Within r2SCAN, TaCo3Ru4 [Im-3m] is found to have a bulk modulus of 231 GPa. NbRuBa₂O₆ [Pm3̄m, no. 221] was studied in r2SCAN, where its bulk modulus equals 178 GPa.